DFT results

| compound | space group | system | functional | mean distance from the Al site to its 4 nearest neighbours [Å] |
|---|---|---|---|---|
| ordered In0.8Al0.2Sb | #8 | - | PBE | 2.727 |
| Al6P3As2Sb | #8 | - | r2SCAN | 2.451 |
| AlN | #186 | in the unit cell of NbN | r2SCAN | 2.056 |
| Al4Te2SeS | Cm | - | PBE+D3(BJ) | 2.538 |
| ordered AlSe0.625S0.375 | #8 | - | r2SCAN+D3(BJ) | 2.436 |